Computed values

| crystal | symmetry | system | functional | remark | E_rel (q = +3, from the q = +2 geometry) [eV] | Huang–Rhys factor on the q = +3 potential energy surface, starting from the q = +2 structure | effective vibrational quantum ħΩ at charge +3 along the generalized coordinate Q between charge states +3 and +2 [meV] | E_rel (q = +2, from the q = +3 geometry) [eV] | Huang–Rhys factor on the q = +2 potential energy surface, starting from the q = +3 structure | effective vibrational quantum ħΩ at charge +2 along the generalized coordinate Q between charge states +3 and +2 [meV] |
|---|---|---|---|---|---|---|---|---|---|---|
| monoclinic hafnium oxide | P2₁/c, No. 14 | vacancy–carbon complex (Vac_O–C_O), O sites: CN = 4 to Hf, d_avg = 2.20 Å, and CN = 3 to Hf, d_avg = 2.08 Å, M = 1 μB (q = +3), 0 μB (q = +2), metastable at q = +3 | DD-r2SCAN | it has rearranged away from the named sites; one charge is never the lowest (negative U); such values missed their lab check | 1.05 | 35 | 24 | 1.06 | 35 | 24 |